r2SCAN+rVV10 run on free-standing (100) slab of polar orthorhombic (Pca21) ZrO2 with 12 cation layers, without surface passivation, polar axis along [001] (remark: not checked against measurements) finished: ratio of mid-film to bulk polar displacement along the bulk polar direction = 98 %, magnitude of the cation off-centring relative to the anions, parallel to the surface, at the centre of the film = 0.283 angstrom, magnitude of the out-of-plane cation–anion polar displacement at the film center = 0.000 angstrom